r2SCAN meta-GGA predicts that Pb substituting for Ag in Ag2CdGeSe2Te2 (No. 5) (1 out of 8) has a unit-cell parameter a of 14.00 Å, a lattice parameter b of 6.197 Å, a c-axis length of 6.059 Å, a mean dopant–neighbour distance over the 4 closest atoms of 3.014 Å and an atomic volume change ΔΩ/Ω0 of 2.300 %. GGA-PBEsol predicts that a 2D sheet of Ag2Br6Ru has a unit-cell parameter a of 6.790 Å and a geometric thickness (center to center of the outermost atoms) of 2.833 Å. r2SCAN meta-GGA gives BF6K2 (No. 8) a unit-cell parameter a of 9.853 Å, a lattice parameter b of 5.271 Å, a c-axis length of 5.048 Å, a density of 2.573 g/cm^3, an avg. NN distance rNN of 1.820 Å and a β (conventional cell) of 91.94 deg. r2SCAN meta-GGA gives Al substituting for Mg in MgNiP (No. 129) (1 out of 16) a unit-cell parameter a of 3.784 Å, a c-axis length of 5.826 Å, a mean dopant–neighbour distance over the 9 closest atoms of 2.626 Å and an atomic volume change ΔΩ/Ω0 of -0.498 %.